First-principles data

GGA-PBEsol run on rhombohedral LaAlO3, Ag interstitial migration, path: the lowest for long-range travel, charge +2 (remark: not checked against measurements) finished: migration barrier = 1.88 eV
r²SCAN run on luzonite Ga3AlAs4, Sb(Ga) defect, ordered phase of the alloy finished: number of singly occupied orbitals in the +2 charge state = 0.0, number of singly occupied orbitals in the +1 charge state = 1, number of singly occupied orbitals in the 0 charge state = 0.0, local magnetic moment on the Sb atom in charge state +1, within its PAW sphere = 0.08 Bohr magnetons
rev-vdW-DF2 run on *CH3O → *HCHO + *H over Ir(100) (remark: not checked against measurements) finished: energy of reaction with all species adsorbed separately = -0.38 eV
GGA-PBEsol run on Cu substituting for Si at the (111) twin boundary in MnP-type NiSi, one solute atom per 1.14 nm² (remark: not checked against measurements; the cut leaves faces that lie above the crystal's plain ones) finished: Rice-Wang embrittlement energy per solute atom, signed negative for embrittlers and positive for cohesion enhancers, solute not redistributed after cleavage = -0.07 eV
rev-vdW-DF2 run on fragmentation of surface-bound Al(CH3)3 into Al(CH3)2 and CH3 adsorbates on Al-terminated RuAl(100) after preadsorption of 13.0 × 10¹⁴ F atoms/cm², 1.07 nm² surface supercell (remark: this method puts whole depositions too far uphill; the surface itself rearranges; the layer rearranges into a higher form than its reference, and a lower one may exist) finished: energy of reaction with all species adsorbed separately = -0.88 eV
r2SCAN+rVV10 run on free-standing (001) slab of polar orthorhombic (Pca21) HfO2 with 6 cation layers, 1 by 2 cell, polar axis c, positive face gains 1 F⁻ and negative face has as many O swapped out for F per 52 Å² cell (remark: not checked against measurements) finished: mean bond distance from F to its 2 nearest-neighbor cations at the surface the polarization points away from = 2.15 Å, Bader charge averaged over F atoms bound to 2 cations on the face with negative polarization charge = -0.77 e
PBEsol ΔSCF on r2SCAN+rVV10 geometries run on a-InGaZnO4 (6.9 OH/nm²), O atom (in a molecule with no bond to the surface; bonded to C; one of 2 alike) of intact adsorbed CoCp(CO)2, θ = 0.86 nm⁻² (remark: not checked against measurements; one small patch, and a learned potential made the glass; the surface is metastable, as it has a lower form) finished: core-level O 1s binding-energy shift (relative to O bonded to C in gaseous CoCp(CO)2) = -0.49 eV
rev-vdW-DF2 run on HCOOH* dissociation into COOH* + H* on the Rh(111) surface at an acac coverage of 1.3 nm⁻², 1.57 nm² cell, acac: acetylacetonate (remark: this method missed its lab check on clean surfaces' barriers; any barrier to entering the layer is left out) finished: transition-state energy referenced to the vapour-phase reactant = -0.34 eV
HSE06//r2SCAN+rVV10 run on Ge(100)-(2×1), with one H on each dimer atom, after replacing 0.8 H per nm² by Br, reaction H(surface) + 1/2 Br2(g) → Br(surface) + 1/2 H2(g), 1.28 nm² cell (remark: r2SCAN+rVV10 missed its lab check on metals) finished: mean differential reaction energy over the range from zero to this coverage = -1.25 eV
HSE06 on r2SCAN geometries run on a-InGaZnO (In:Ga:Zn = 1:3:6), Zn atom (bonded to 4 O; 3.90 Å from the defect) at an O vacancy with one H 2.9 Å away (charge -1; as H on metal; the missing O was bonded to 1 Ga and 3 Zn; the metals nearest to the vacant site are Zn at 1.7 Å, Ga at 1.7 Å, Zn at 1.7 Å, Zn at 2.6 Å and Zn at 2.9 Å) (remark: such values missed their lab check; a learned potential made the glass; metals trap two of the electrons, and in HSE06 such forms are almost never as stable as charge +1; the sign means little, as η is near 1) finished: ⁶⁷Zn NQCC (C_Q) = 18.1 MHz
LAK with a full core hole on r2SCAN geometries run on a-InGaZnO (In:Ga:Zn = 1:3:2), O atom (neighbours Ga at 1.82 Å (which has 4 O), Ga at 1.87 Å (4 O), In at 2.15 Å (5 O)), pristine, quenched model 7, 1 eV broadening, energies calibrated against the measured ZnO peak (remark: such values missed their lab check; a learned potential made the glass) finished: onset energy of the oxygen K-edge NEXAFS spectrum at the 0.25 Mb level = 532.46 eV, spectral centroid E_c of the oxygen K-edge absorption in the range 528 to 548 eV = 538.78 eV, O K-edge XAS peak position (1st of 3 peaks) = 533.9 eV, O K-edge absorption peak energy (2nd of 3 peaks) = 538.0 eV, O K-edge absorption peak energy (3rd of 3 peaks) = 546.8 eV
HSE06 on r2SCAN geometries run on InP (space group F-43m), interstitial F at the P core of the 90° Shockley partial, Burgers vector 1/6⟨112⟩, line along ⟨110⟩, glide plane (111), core structure: glide set, with the double-period reconstruction, one defect per 16.7 Å of line (remark: the same calculation in r2SCAN missed its lab check in Si; includes the potential of a charged line, which depends on the cell) finished: dislocation binding energy of the defect with charge -1, positive if attractive = 0.85 eV
rev-vdW-DF2 run on Ni(CO)4 adsorbed on Al/Ni-terminated NiAl(110) precovered with 2.1 CH3CH(CH2)CH3 per nm², 0.94 nm² cell (remark: an adsorbed state may be short-lived) finished: adsorbate net charge from Bader charge analysis = -0.98 e, ΔΦ (after minus before adsorption) = 0.10 eV, highest harmonic wavenumber of the adsorbate = 2023 1/cm
binary-encounter-Bethe (BEB) theory on Hartree-Fock orbitals with an ωB97M-V threshold run on gaseous InCl2(OEt), name: dichloro(ethoxo)indium (remark: not checked against measurements) finished: total ionization cross section at an incident electron energy of 12 eV = 0.164 Å², total ionization cross section at an incident electron energy of 15 eV = 1.53 Å²
TASK on r2SCAN geometries run on InAlP2 (P-4m2) with Mg on 6.25% of the Al sites (6.8×10²⁰ cm⁻³), ordered alloy, periodic array of neutral dopants, at the undoped r2SCAN lattice, no spin-orbit coupling (remark: the same calculation in HSE06 missed its lab check) finished: optical effective mass m*_opt (undoped host, rigid bands, same hole concentration) = 0.646 mₑ, unscreened plasma energy of the undoped host in the rigid-band approximation at the same hole concentration = 1.21 eV
r2SCAN+rVV10 run on anatase-phase TiO2(001) with 4.7 monodentate OH per nm², band of the bend of OH bonded to Ti (mixed with the Ti-O stretch of OH bonded to Ti; the 2nd highest in wavenumber of 4 such; 2 modes per cell), 1.3 nm² supercell (remark: the real surface's full reconstruction is left out) finished: proportion of the band due to the named motion = 68 %